Task: estimate the rev-vdW-DF2 result for Sn3Se3S2Te (P1).
Answer: calculated E_gap 0.44 eV

Q: What does PBEsol give for Ta2WMoP4 (Amm2)?
A: The intrinsic resistivity at 300 K is 14.9 μΩ cm.

Q: What does LDA give for LiN3 (R-3m)?
A: The mean atomic volume is 10.1 Å³/atom.

Task: estimate the HSE06 result for Nb4Mo (I4/m) (biaxial ε∥ = -1%, (001) plane).
Answer: mean atomic volume 17.2 Å³/atom

Q: What does GFN1-xTB (tight binding) give for AlB3N3As (R3m)?
A: The min. optical phonon freq. at Γ (imag. as negative) is 95.43 cm⁻¹.

Q: What does HSE06 give for Y2Co2Cu (Immm) (remark: doubtful: the cell isn't fully relaxed)?
A: The mean atomic volume is 19.3 Å³/atom.

Task: estimate the PBEsol result for Al3N2P (Imm2) (+1.6% biaxial strain in the (001) plane).
Answer: min. optical phonon freq. at Γ (imag. as negative) 185.1 cm⁻¹

Task: estimate the MS0 result for Cu2YGaS4 (I-4).
Answer: E_f -0.93 eV/atom

Task: estimate the rSCAN result for Rh2ZnGe (Fm-3m).
Answer: mean atomic volume 13.5 Å³/atom

Q: What does G0W0+BSE give for Na2MgHgF6 (R3)?
A: The lowest direct exciton binding energy is 2.190 eV, the E_opt (first bright exciton) is 4.839 eV and the index of refraction at 589 nm (excitons included) is 1.486.

Q: What does GAM give for Ba2CaSnSe4 (P2/m) (remark: doubtful)?
A: The electron effective mass is 0.48 m0.

Q: What does PBEsol give for Mg3Cd2HgS6 (P3m1)?
A: The electron effective mass is 0.17 m0.

Q: What does PBEsol give for CsSnH (Ama2)?
A: The min. optical phonon freq. at Γ (imag. as negative) is 39.75 cm⁻¹.

Task: estimate the PBEsol result for RbCuS (Cmcm).
Answer: calculated E_gap 1.66 eV

Q: What does r²SCAN give for HfAuMg2 (F-43m)?
A: The DOS near EF (about ±0.2 eV) is 0.439 states/eV per atom.

Q: What does GFN1-xTB (tight binding) give for Ti6O (P-31m) (uniaxial [0001] strain of +1.2%)?
A: The min. optical phonon freq. at Γ (imag. as negative) is 155.6 cm⁻¹.